Simulation summary

MACE-MPA-0 (machine-learned potential) run on Co1 Ru1 [#166], under an applied pressure of 9 GPa finished: cell volume per atom = 12.2 Å^3/atom
PET-MAD-S 1.6 (machine-learned potential) run on 15R-ZnS, (0001) plane strained biaxially by +4.5%, remaining dimensions unchanged finished: strain energy per atom = 40.92 meV/atom, average in-plane stress (tensile positive) = 6.740 GPa
MACE-MPA-0 (machine-learned potential) run on Co1 Pd12 Sn3 [#123] (remark: without LO-TO splitting) finished: top zone-centre optical mode = 204 1/cm
PET-OMat-S (machine-learned potential) run on Ag2 Co1 Sc3 [#123] finished: lowest zone-centre optic mode frequency (negative when imaginary) = 71.49 1/cm
MACE-MPA-0+D3(BJ) (machine-learned potential) run on C18H10Cl2O2Se2 [#2] finished: cell volume per atom = 12.0 Å^3/atom
SevenNet-0+D3(BJ) (machine-learned potential) run on Cd2InSbO6 [R3] finished: Hill shear modulus = 58.07 GPa, modulus of elasticity (Hill average) = 154.2 GPa, elastic modulus C11 = 266.2 GPa, elastic modulus C12 = 144.2 GPa, elastic modulus C13 = 103.4 GPa, elastic modulus C33 = 167.4 GPa
HSE06 run on F6 Sr1 Ti1 [#225] finished: calculated bandgap = 7.08 eV
r2SCAN run on Pt4 Si3 Sr2 Ta1 [#115] finished: crystal density = 10.68 g/cc, average nearest-neighbor distance = 2.641 Å, lattice parameter a = 4.342 Å, c-axis lattice parameter = 10.07 Å, ⟨dNN⟩ (Sr site, 16-fold coordination) = 3.314 Å
LDA run on Al2 Mo1 Ti3 [#164] finished: D(E) averaged from about 0.2 eV below to about 0.2 eV above EF = 0.469 states/eV per atom
r2SCAN run on U2TlSe6 [Immm] finished: net spin moment = 0.47 μ_B/atom
GW (G0W0@PBE) run on C1 Cs1 N5 O2 [#9] finished: calculated Eg (direct) = 6.447 eV
SCAN+rVV10 run on Fe3Al [Fm-3m], +1% biaxial strain in the (111) plane finished: net spin moment = 1.86 μ_B/atom [experiment: unstrained Fe3Al (Fm-3m): saturation moment per atom 1.3 μB]